- monoclinic NbSn₃S₈ [C2/m], sheet, 1L: HSE06+D3(BJ) (remark: doubtful) E_vac − EF 5.8 eV
- NbVMo3 [Cmcm], (010) surface, 15.6 Å film: r2SCAN+rVV10 E_vac − EF 3.9 eV
- tetragonal Hf₄AlP [I422], (100) facet, 13.1 Å thick film: MS1 E_vac − EF 3.1 eV
- Sr₂Zn₆Ga₃, (10-10) film, slab thickness of about 13 Å, indexed in the ordered cell, Ga atoms nearest the surface replaced with In: SOGGA E_vac − EF 3.4 eV
- tetragonal LaPdMnGe₂ [I4̄m2], (100) facet, 6.4 Å thick film: HISS E_vac − EF 3.9 eV
- rhombohedral CaAu₂Al [R3̄m], (112̄0) facet, 6.7 Å thick film: r2SCAN+D3(BJ)-ATM E_vac − EF 3.1 eV
- Ta₂Nb₅, (0001) film, approximately 13 Å thick, {111} in cubic notation, with molybdenum replacing the outermost tantalum: HSE E_vac − EF 4.1 eV
- orthorhombic ZrPd₂Si₂ [Cmc2₁], (010) facet, 5.6 Å thick film: r2SCAN+D3(BJ)-ATM+SOC E_vac − EF 4.2 eV
- AgZnTe2, (110) film, about 9 Å thick, with Se for the outermost Te: SOGGA (remark: doubtful: the cells may differ in a second way, such as a distortion that only some of them made, so their differences needn't come from the stated change) E_vac − EF 5.3 eV
- CoGe2 [C2/m], (100) surface, 7.2 Å film: HSE E_vac − EF 4.7 eV
- Ni3GaTe2, sheet: r2SCAN+SOC E_vac − EF 4.4 eV
- Sc2Zn2Sn, (100) film, about 10 Å thick (on the ordered crystal's own axes), with Hf for the outermost Sc: v2-sregTM E_vac − EF 4.0 eV
- monoclinic ordered Hf₀.₈Zr₀.₂Se₁.₆Te₀.₄ [Cm], sheet, 1L: LDA E_vac − EF 5.2 eV
- Ti4Ru5Sn [P4/mmm], (101) surface, 9.0 Å film: HSE E_vac − EF 3.6 eV
- AuAg₈, (110) film, approximately 12 Å thick, {100} in cubic notation, with copper replacing the outermost silver: GGA-PBEsol E_vac − EF 4.4 eV
- AlB₂P₂As, (100) film, slab thickness of about 9 Å, indexed in the ordered cell, As atoms nearest the surface replaced with Sb: LDA E_vac − EF 5.0 eV